[PBE0-D3(BJ) on r²SCAN+rVV10 geometries] a-SiC:H (42 at.% H, Si40C44H60), reaction Si-H + CH3OH → Si-OCH3 + H2 of one molecule with one Si-H bond, cleavage of one typical 1.48 Å bond between the attacked Si (bonded to 1 H, 3 C) and H (bonded to 1 Si) (remark: barely checked against measurements; the glass is a bond-switching model; probably about 0.2 eV too low, to judge by coupled cluster on molecules): saddle-point energy (isolated molecule + pristine glass taken as zero) = 2.44 eV, Ea (from the molecule's lowest state next to the bond) = 2.50 eV
[PBEsol on r²SCAN+rVV10 geometries] vacuum-separated ZrO2 (101) slab containing 6 cation planes and constructed from the non-centrosymmetric orthorhombic structure (space group Pca2_1), polarization along the c axis, (1×2) surface cell, 1 O²⁻ added to the positive side and 1 removed from the negative side per 74 Å² (remark: not checked against measurements; the bare film is only metastable): total-energy difference from the pristine slab per charge pair introduced at the surfaces (negative = stabilizing) = -0.944 eV
[PBEsol ΔSCF on r²SCAN+rVV10 geometries] bare 2×2 adatom–rest-atom reconstructed (111) face of Si, Cl atom (bonded to Hf; Cl-Hf 2.37 Å; one of 2 alike) of intact adsorbed HfCl4, areal coverage of 0.65 per square nanometer (remark: not checked against measurements; the real surface's full reconstruction is left out; partly dissociated, with a bond stretched by over 18%; at best metastable, as a reacted form is lower): Cl 2p3/2 XPS chemical shift referenced to the Cl atom bonded to Hf in the free HfCl4 molecule = -2.61 eV
[HSE06 on r²SCAN geometries] amorphous In-Ga-Zn oxide (In:Ga:Zn = 3:1:2), O atom (bonded to 1 In, 1 Ga and 1 Zn; 3.26 Å from the defect) at interstitial H (charge -1; as a hydroxyl; nearest metals Zn at 2.4 Å, Zn at 2.5 Å, Ga at 2.9 Å, Ga at 3.2 Å and In at 3.3 Å) (remark: such values missed their lab check; a learned potential made the glass; it may ionize in a larger cell; metals trap two of the electrons, and in HSE06 such forms are almost never as stable as charge +1; includes a lasting rearrangement of the glass): ¹⁷O quadrupolar coupling constant C_Q = 5.20 MHz
[r²SCAN+rVV10] Ge(111):H (1 H per top Ge), etch step (*Ge)SiHF2 + HF(g) + H2O(g) → *GeH + H2O(g) + SiHF3(g) (HF breaking the last Si-Ge back bond, with H2O as the proton's relay), 1.25 nm² supercell (remark: its k-points omit Γ, so the gap may be too wide; other bonds change too): theoretical band gap Eg of the thin slab after reaction (surface states included, any gas-phase product removed) = 1.49 eV
[rev-vdW-DF2//r²SCAN+rVV10] Cl-terminated α-cristobalite SiO2(101) (4.9 Cl nm⁻²), etch step (*O)3SiCl + Cl2(g) → (*O)2SiCl2 + *OCl (Cl2 breaking the Si-O back bond), 1.63 nm² supercell (remark: not checked against measurements): initial-state adsorption energy Ead (negative for binding) = -0.25 eV, product energy relative to the separated reactants = 2.04 eV, reaction energy from separated reactants to product at the most favorable site found = 2.00 eV
[rev-vdW-DF2] magnesium replacing one molybdenum atom 2.3 Å below the tetragonal MoSi2(110) surface terminated by molybdenum and silicon (remark: this method missed its lab check on pure metals): substitutional energy of Mg at the Mo site (μ_Mg and μ_Mo from the pure solids) = 2.72 eV, segregation energy E_seg with respect to the same type of site at a depth of 4.6 Å (negative if this site is favoured) = -0.33 eV
[r²SCAN with half a core hole] amorphous In-Ga-Zn oxide (In:Ga:Zn = 3:1:1), O atom (neighbours Ga at 1.87 Å (which has 5 O), In at 2.03 Å (5 O), In at 2.03 Å (6 O)), defect-free, quenched sample 7, 1 eV broadening, energy scale calibrated to ZnO's measured peak (remark: such values missed their lab check; a learned potential made the glass): rising-edge energy at 0.25 Mb in the O K-edge absorption spectrum = 531.64 eV, spectral centroid Ec of the oxygen K-edge absorption in the range 528 to 548 eV = 539.14 eV, energy of the 1st of 4 peaks in the oxygen K-edge X-ray absorption spectrum = 533.6 eV, O K-edge absorption peak energy (2nd of 4 peaks) = 536.8 eV, O K-edge absorption peak energy (3rd of 4 peaks) = 540.6 eV, O K-edge XAS peak position (4th of 4 peaks) = 546.3 eV
[DD-RSH-CAM] rhombohedral BaTiO3 in R3m, As on O's site (remark: an unsure finite-size correction; this method missed its lab check): (5+/7+) level relative to the valence band maximum = 2.16 eV, (5+/7+) level's depth below the conduction band minimum = 3.03 eV
[r²SCAN+rVV10] B/P co-doped amorphous silica (3 B and 2 P per 14 Si, Si28B6P4O75 supercell), reaction Si-O + H2S → Si-SH + H-O of one molecule with one Si-O bond, in the reactant complex for cleavage of one typical Si–O bond (length 1.62 Å, Si–O–Si angle 143°, Si center bound to 4 O, departing O to 2 Si) (remark: the glass is a bond-switching model): Si(attacked)–O(leaving) distance = 1.62 Å, Si···S separation of the attacked centre and the guest molecule's S = 3.36 Å, separation between the incoming molecule's S and the transferred H = 1.34 Å, leaving O–transferred H separation = 4.11 Å
[r2SCAN meta-GGA] initially bare Al(100), then modified (added O: 6.3 per nm²), recoil ejection of O from the surface, kick along the outward normal to the O atom, which has 3 O-Al bonds to the surface and is outermost, 1.27 nm² cell at 0 K (remark: this method missed its lab check on differences between elements' cohesive energies): neutral O removal energy at frozen geometry = 8.77 eV
[RPBE on rescaled rev-vdW-DF2 geometries] atomic hydrogen incorporated interstitially just below the (111)-oriented Cu surface, H areal density 2.0 nm⁻², energetically preferred site between 2.15 and 4.3 Å deep: dissociative absorption energy of gaseous H2 per H atom (negative for exothermic uptake) = 0.60 eV
[LAK on r²SCAN geometries] amorphous In2O3, O atom (bonded to 4 In; 2.76 Å from the defect) at an O vacancy holding two H (charge 0; as two H on metals; the missing O was bonded to 4 In; nearest metals In at 2.0 Å, In at 2.2 Å, In at 2.3 Å, In at 2.4 Å and In at 3.3 Å) (remark: such values missed their lab check; a learned potential made the glass): ¹⁷O quadrupolar coupling constant C_Q = 1.29 MHz
[HSE06//r²SCAN+rVV10] initially bare Si0.5Ge0.5(100), with buckled dimers (p(2×2)), after adsorbing 8.2 H per nm², 1.23 nm² cell (remark: a rebuilt layer, which a real surface needn't reach; one random arrangement of the alloy; r2SCAN+rVV10 missed its lab check on level shifts): E_vac(modified) − E_vac(unmodified), each relative to the potential deep in the slab = -0.26 eV
[RPBE] ruthenia in P42/mnm, #136, rutile-type structure, uniaxial tension along [110], other stresses relaxed: true stress σ at a tensile strain of 1% = 3.79 GPa, true stress σ at a tensile strain of 2.5% = 8.98 GPa
[dielectric-dependent r²SCAN hybrid on r²SCAN geometries] gallium mononitride in P63mc, #186, substitutional Co on the Ga site at a pure-edge threading dislocation (b = a), Burgers vector 1/3⟨11-20⟩, line along [0001], glide plane (1-100), core structure: 5/7 ring, one defect per 10.4 Å of line (remark: the same calculation in r2SCAN missed its lab check in Si): E_bind to the dislocation, positive when bound, EF at 51% of Eg from the valence band maximum, q_core = +1 and q_bulk = -1 = 1.56 eV